Q: What does MACE-MPA-0 (machine-learned potential) give for Co3Ir3MoTi [P-4m2, tetragonal]?
A: The mean atomic volume is 13.3 Å³/atom.

Task: estimate the MACE-MPA-0 (machine-learned potential) result for ordered NaAgSe0.5Te0.25S0.25 [I4mm, tetragonal].
Answer: mean atomic volume 22.8 Å³/atom